{"formula": "Mn-substituted Σ5 (210)[001] STGB (Al site) of CsCl-type NiAl", "case": "2.73 solute atoms per nm²", "xc": "GGA-PBEsol", "moment on the Mn solute atom [μ_B]": 3.31}
{"formula": "Mn-doped Σ13 (431)[-111] symmetric tilt grain boundary of bcc Mo", "case": "substituting for Mo, 0.99 solute atoms per nm²", "xc": "LDA", "remark": "the functionals differ on the solute's moment", "moment on the Mn solute atom [μ_B]": 0.00}
{"formula": "Mn-for-Co substitution at the Σ3 (112)[1-10] STGB of fluorite-structured CoSi2", "case": "2.89 solute atoms per nm²", "xc": "LDA", "remark": "the solute changed the boundary's structure", "moment on the Mn solute atom [μ_B]": 1.64}
{"formula": "(111)-twinned MnP-type NiSi with Si replaced by Mn at the twin boundary", "case": "2.63 solute atoms per nm²", "xc": "GGA-PBEsol", "remark": "the solute's site lies off the boundary plane; the solute changed the boundary's structure", "moment on the Mn solute atom [μ_B]": 3.40}